Computed values

| Formula | Space group | System | Theory | Remark | Result |
|---|---|---|---|---|---|
| gaseous RuH | - | name: ruthenium monohydride | binary-encounter-Bethe (BEB) theory on Hartree-Fock orbitals with an ωB97M-V threshold | not checked against measurements; its ionization threshold is unsure; Hartree-Fock's electronic state may differ from DFT's | peak total electron-impact ionization cross section 6.62 Å²; electron energy at the peak of the ionization cross section 66 eV |
| clean TiN(100) | - | MoF6 adsorbed on a full inhibitor layer of 3-hexyne (bound by hexyne → C6H9* + ½ H2; 2.8 per nm²), cell footprint 1.78 nm² | r2SCAN+rVV10 | its electronic state is in doubt | shortest distance from the molecule's F to the surface's Ti 1.97 Å; height of the precursor's Mo above the undisturbed layer's top heavy atom -1.7 Å; net Bader charge of the adsorbed molecule -1.68 e |
| gaseous BiF3 | - | name: bismuth trifluoride | ωB97X-D3(BJ) | - | Hirshfeld charge on the Bi atom 0.86 e; Hirshfeld charge on each F atom -0.29 e |
| (110) surface of molybdenum with a 2×1 superstructure of oxygen in threefold hollows at half-monolayer coverage | - | Si atom (bonded to 2 H, and to 3 Mo of the surface) of intact adsorbed Si2H6, areal coverage of 0.89 per square nanometer | r2SCAN ΔSCF on r2SCAN+rVV10 geometries | its lab check passed, but had no case like this; partly dissociated, with a bond stretched by over 18% | core-level Si 2p3/2 binding energy (from the Fermi level, calibrated to one measured line) 99.39 eV |
| monoclinic InGaZnO4 (IGZO) | #10 | antisite zinc on the gallium sublattice, -1 charge state, Ga and Zn arranged in ordered rows | r2SCAN | such values missed their lab check, which had only other elements | initial-state Zn 2p binding-energy shift from the perfect crystal (one atom 0.0 Å from the defect's centre) -0.58 eV; initial-state Ga 2p binding-energy shift from the perfect crystal (one atom 3.1 Å from the defect's centre) -0.59 eV; initial-state Zn 2p binding-energy shift from the perfect crystal (mean over 2 atoms 3.2 Å from the defect's centre) -0.55 eV; initial-state Ga 2p binding-energy shift from the perfect crystal (mean over 2 atoms 3.3 Å from the defect's centre) -0.43 eV; initial-state Zn 2p binding-energy shift from the perfect crystal (mean over 4 atoms 3.3 Å from the defect's centre) -0.39 eV; initial-state In 3d binding-energy shift from the perfect crystal (one atom 3.6 Å from the defect's centre) -0.34 eV |
| gaseous CH2I⁻ | - | singlet, anion of: iodomethyl radical | ωB97X-D3(BJ) | - | C-H distance (center to ligand) 1.106 Å; C-I distance 2.252 Å; H-C-H angle 104 degrees; H-C-I angle 98 degrees |
| ZnO (P63mc) with Sn on 6.25% of the Zn sites (2.6×10²¹ cm⁻³) | - | periodic array of neutral dopants, at the undoped r2SCAN lattice, no spin-orbit coupling | HSE06 on r2SCAN geometries | not checked against measurements; the conduction band edge is ill-defined | shift on doping of the lowest level into which the conduction band edge splits -1.546 eV; spectral weight of the lowest level into which the conduction band edge splits 59 %; shift on doping of the second-lowest level into which the conduction band edge splits 1.251 eV; spectral weight of the second-lowest level into which the conduction band edge splits 37 % |
| amorphous SiO2 surface bearing 4.1 OH groups per nm² | - | reaction O-SiH(NMe2)2* → O-SiH(NMeCH2)* + HNMe2 (hydrogen transfer between ligands; following O-H* + SiH(NMe2)3 → O-SiH(NMe2)2* + HNMe2; the grafted Si is bonded to one O of the surface), cell cross-section 1.45 nm² parallel to the surface | rev-vdW-DF2//r2SCAN+rVV10 | not checked against measurements; one patch of a glass that a learned potential made; other bonds change too | reaction energy (to the separated products) 2.77 eV; reaction energy (to the adsorbed products, before desorption) 1.40 eV; desorption energy of the gaseous product 1.37 eV |
| clean m-HfO2(-111) surface with an adsorbed Al_5 cluster | - | most stable cluster geometry obtained, surface reaction not included | PBEsol | the same calculation in r2SCAN+rVV10 missed its lab check; rests on an intact structure that is metastable against reacting with the surface | binding energy per atom against isolated adatoms (positive if bound) 0.59 eV; energy to detach one atom as an isolated adatom 0.93 eV |
| amorphous InGaZnO_x (In/Ga/Zn molar ratio 1/1/4) | - | O atom (bonded to 1 Ga and 2 Zn; 2.69 Å from the defect) at an O vacancy (charge 0; the missing O was bonded to 1 In and 3 Zn; nearest metals Zn at 1.5 Å, Zn at 1.7 Å, Zn at 1.8 Å, In at 2.3 Å and Zn at 3.3 Å) | LAK on r2SCAN geometries | such values missed their lab check; a learned potential made the glass | quadrupole coupling C_Q of ¹⁷O 4.71 MHz |
| single gas-phase pair of neutral Al and Te atoms | - | lowest state found, positive when the dipole vector (− to +) points toward Te | scalar-relativistic r2SCAN | - | dipole moment (1.8 Å apart) -1.44 D; dipole moment (2 Å apart) -2.01 D; dipole moment (2.2 Å apart) -2.53 D |
| hexagonal Ti (titanium) | #194 | substitutional molybdenum | optB86b-vdW on r2SCAN geometries | not checked against measurements | solution energy (against bulk Mo) 0.51 eV |
| HfCl4 adsorbed at the bare WC(0001) surface terminated by W atoms | - | molecularly adsorbed at 1.14 per nm² | r2SCAN+rVV10 | partly dissociated, with a bond stretched by over 18%; at best metastable, as a reacted form is lower in r2SCAN+rVV10 | net Bader charge on the adsorbate -0.70 e; work function change on adsorption -0.40 eV |
| gas-phase dissociative ionization e⁻ + GeH2MeCl → GeH2Cl⁺ + CH3 + 2 e⁻ | - | - | B2GP-PLYP-D3(BJ)//ωB97X-D3(BJ) | not checked against measurements | thermochemical threshold energy at 0 K 11.29 eV |
| rhombohedral Pb2ZrTiO6 (PZT 50/50) | #160 | copper-for-lead substitution, substitutional site 3a, coordination number 9 with O ligands, mean bond length at the site 2.77 Å | r2SCAN | the spin is unsure | unpaired electrons (charge +1) 0.0; unpaired electrons (charge 0) 1; unpaired electrons (charge -1) 0.0; local moment on the Cu atom (charge 0, in its PAW sphere) 0.58 μB |
| RhSi | Pnma | free-standing 0.62 nm diameter [001] nanowire, 14 atoms per repeat, as Rh7Si7 | PBEsol on rescaled r2SCAN geometries | not checked against measurements | excess energy over the bulk crystal (0 K) 1.298 eV/atom; excess energy per nominal surface area (0 K) 2.37 J/m² |